Calculated properties

Nb5Rh4Au [P4/mmm] was studied in DFT-r2SCAN, where its mean net atomic charge of Nb from Bader analysis equals 1.02 e, its mean net atomic charge of Rh from Bader analysis equals -1.03 e and its mean net atomic charge of Au from Bader analysis equals -0.95 e.

Within DFT-r2SCAN, YbMn2As2 [P-3m1] is found to have a mean net atomic charge of Yb from Bader analysis of 1.47 e, a mean net atomic charge of Mn from Bader analysis of 0.81 e and a mean net atomic charge of As from Bader analysis of -1.55 e.

Cd4TeSe3 [R3m] was studied in r2SCAN+rVV10, where its mean net atomic charge of Cd from Bader analysis equals 0.76 e, its mean net atomic charge of Te from Bader analysis equals -0.60 e and its mean net atomic charge of Se from Bader analysis equals -0.81 e.

NbMn2Co3 [Cmmm] was studied in DFT-r2SCAN, where its mean net atomic charge of Nb from Bader analysis equals 1.05 e, its mean net atomic charge of Mn from Bader analysis equals 0.45 e and its mean net atomic charge of Co from Bader analysis equals -0.65 e.

Pt₅TiMg₄ [P4/mmm, No. 123] was studied in DFT-r2SCAN, where its mean net atomic charge of Mg from Bader analysis equals 1.62 e, its mean net atomic charge of Ti from Bader analysis equals 1.52 e and its mean net atomic charge of Pt from Bader analysis equals -1.60 e.

Within DFT-r2SCAN, SnIn₃Ba₃ [C2/m, No. 12] is found to have a mean net atomic charge of Ba from Bader analysis of 1.16 e, a mean net atomic charge of In from Bader analysis of -0.85 e and a mean net atomic charge of Sn from Bader analysis of -0.95 e.

Within DFT-r2SCAN, RhYGe [Cmcm, No. 63] is found to have a mean net atomic charge of Y from Bader analysis of 1.63 e, a mean net atomic charge of Rh from Bader analysis of -0.89 e and a mean net atomic charge of Ge from Bader analysis of -0.74 e.

HfZrO [P3m1] was studied in DFT-r2SCAN, where its mean net atomic charge of Zr from Bader analysis equals 1.09 e and its mean net atomic charge of O from Bader analysis equals -1.51 e.

Al₄Pt₃Ca₂Ge [P4̄m2, No. 115] was studied in DFT-r2SCAN, where its mean net atomic charge of Ca from Bader analysis equals 1.43 e, its mean net atomic charge of Pt from Bader analysis equals -2.94 e, its mean net atomic charge of Al from Bader analysis equals 1.79 e and its mean net atomic charge of Ge from Bader analysis equals -1.24 e.

Ni₉MnTa₂ [P4/mmm, No. 123] was studied in DFT-r2SCAN, where its mean net atomic charge of Ta from Bader analysis equals 1.36 e, its mean net atomic charge of Mn from Bader analysis equals 0.72 e and its mean net atomic charge of Ni from Bader analysis equals -0.38 e.

Within r2SCAN+rVV10, BiSn [C2/m, No. 12] is found to have a mean net atomic charge of Sn from Bader analysis of 0.06 e and a mean net atomic charge of Bi from Bader analysis of -0.06 e.

Within DFT-r2SCAN, HfCrCuS₄ [P2/m, No. 10] is found to have a mean net atomic charge of Cu from Bader analysis of 0.61 e, a mean net atomic charge of Cr from Bader analysis of 1.39 e, a mean net atomic charge of Hf from Bader analysis of 2.22 e and a mean net atomic charge of S from Bader analysis of -1.06 e.

Bi₃SrBa₄O₁₂ [Im3̄m, No. 229] was studied in DFT-r2SCAN, where its mean net atomic charge of Ba from Bader analysis equals 1.61 e, its mean net atomic charge of Sr from Bader analysis equals 1.58 e, its mean net atomic charge of Bi from Bader analysis equals 2.45 e and its mean net atomic charge of O from Bader analysis equals -1.28 e.

Ga₂ZnY₃ [P3̄m1, No. 164] was studied in DFT-r2SCAN, where its mean net atomic charge of Y from Bader analysis equals 1.46 e, its mean net atomic charge of Zn from Bader analysis equals -1.19 e and its mean net atomic charge of Ga from Bader analysis equals -1.59 e.

C₃H₁₀N₂TeZn [Pbcm, No. 57] was studied in r2SCAN+rVV10, where its mean net atomic charge of N from Bader analysis equals -1.15 e, its mean net atomic charge of H from Bader analysis equals 0.17 e, its mean net atomic charge of Zn from Bader analysis equals 0.82 e, its mean net atomic charge of C from Bader analysis equals 0.22 e and its mean net atomic charge of Te from Bader analysis equals -0.86 e.

In2(CN2)3 [R-3c] was studied in DFT-r2SCAN, where its mean net atomic charge of In from Bader analysis equals 1.92 e, its mean net atomic charge of C from Bader analysis equals 1.83 e and its mean net atomic charge of N from Bader analysis equals -1.56 e.

Within DFT-r2SCAN, SnGa₃Pd₄La₂ [P4̄m2, No. 115] is found to have a mean net atomic charge of La from Bader analysis of 1.61 e, a mean net atomic charge of Pd from Bader analysis of -0.95 e, a mean net atomic charge of Ga from Bader analysis of 0.16 e and a mean net atomic charge of Sn from Bader analysis of 0.12 e.

Ba2Ag3Zn4Al [P-4m2] was studied in DFT-r2SCAN, where its mean net atomic charge of Ba from Bader analysis equals 1.25 e, its mean net atomic charge of Ag from Bader analysis equals -0.63 e, its mean net atomic charge of Zn from Bader analysis equals -0.25 e and its mean net atomic charge of Al from Bader analysis equals 0.36 e.

YRb₃As₂S₈ [P2₁, No. 4] was studied in r2SCAN+rVV10, where its mean net atomic charge of Rb from Bader analysis equals 0.84 e, its mean net atomic charge of Y from Bader analysis equals 2.05 e, its mean net atomic charge of As from Bader analysis equals 1.19 e and its mean net atomic charge of S from Bader analysis equals -0.87 e.

Within r2SCAN+rVV10, C14H20BN [P21/m] is found to have a mean net atomic charge of C from Bader analysis of -0.03 e, a mean net atomic charge of H from Bader analysis of 0.00 e, a mean net atomic charge of B from Bader analysis of 2.01 e and a mean net atomic charge of N from Bader analysis of -1.47 e.

Pd5AgAu4 [P4/mmm] was studied in DFT-r2SCAN, where its mean net atomic charge of Pd from Bader analysis equals 0.03 e, its mean net atomic charge of Ag from Bader analysis equals 0.13 e and its mean net atomic charge of Au from Bader analysis equals -0.07 e.

Within r2SCAN+U, YCrF7 [P21/c] is found to have a mean net atomic charge of Y from Bader analysis of 2.45 e, a mean net atomic charge of Cr from Bader analysis of 2.37 e and a mean net atomic charge of F from Bader analysis of -0.69 e.

Within r2SCAN+rVV10, Ra4CaSe5 [R-3m] is found to have a mean net atomic charge of Ra from Bader analysis of 1.46 e, a mean net atomic charge of Ca from Bader analysis of 1.53 e and a mean net atomic charge of Se from Bader analysis of -1.48 e.

GaNi₇Sb₂ [I4/mmm, No. 139] was studied in DFT-r2SCAN, where its mean net atomic charge of Ni from Bader analysis equals -0.13 e, its mean net atomic charge of Ga from Bader analysis equals 0.44 e and its mean net atomic charge of Sb from Bader analysis equals 0.24 e.

GaAg₂Mg₅ [Pbam, No. 55] was studied in DFT-r2SCAN, where its mean net atomic charge of Mg from Bader analysis equals 1.47 e, its mean net atomic charge of Ag from Bader analysis equals -2.46 e and its mean net atomic charge of Ga from Bader analysis equals -2.42 e.

Within r2SCAN+U, VNbSr₂O₆ [I4/m, No. 87] is found to have a mean net atomic charge of Sr from Bader analysis of 1.63 e, a mean net atomic charge of Nb from Bader analysis of 2.81 e, a mean net atomic charge of V from Bader analysis of 1.99 e and a mean net atomic charge of O from Bader analysis of -1.34 e.

Au₆ZrHf [Pmm2, No. 25] was studied in DFT-r2SCAN, where its mean net atomic charge of Hf from Bader analysis equals 1.96 e, its mean net atomic charge of Zr from Bader analysis equals 1.89 e and its mean net atomic charge of Au from Bader analysis equals -0.64 e.

orthorhombic BIBO was studied in DFT-r2SCAN, where its mean net atomic charge of Bi from Bader analysis equals 2.09 e, its mean net atomic charge of B from Bader analysis equals 2.44 e and its mean net atomic charge of O from Bader analysis equals -1.57 e.

Within DFT-r2SCAN, NiLa₂C₄ [Ibam, No. 72] is found to have a mean net atomic charge of La from Bader analysis of 1.71 e, a mean net atomic charge of Ni from Bader analysis of 0.35 e and a mean net atomic charge of C from Bader analysis of -0.95 e.

RbLiCoI4 [P21/m] was studied in r2SCAN+U+rVV10, where its mean net atomic charge of Rb from Bader analysis equals 0.85 e, its mean net atomic charge of Li from Bader analysis equals 0.91 e, its mean net atomic charge of Co from Bader analysis equals 0.87 e and its mean net atomic charge of I from Bader analysis equals -0.66 e.

Within r2SCAN+rVV10, MgIn₂S₄ (magnesium thioindate) [I4̄2m, No. 121] is found to have a mean net atomic charge of Mg from Bader analysis of 1.67 e, a mean net atomic charge of In from Bader analysis of 1.33 e and a mean net atomic charge of S from Bader analysis of -1.08 e.

Within DFT-r2SCAN, Rb₂W₂O₃(O₂)₄·3H₂O [P1̄, No. 2] is found to have a mean net atomic charge of Rb from Bader analysis of 0.91 e, a mean net atomic charge of W from Bader analysis of 3.02 e, a mean net atomic charge of O from Bader analysis of -0.83 e and a mean net atomic charge of H from Bader analysis of 0.63 e.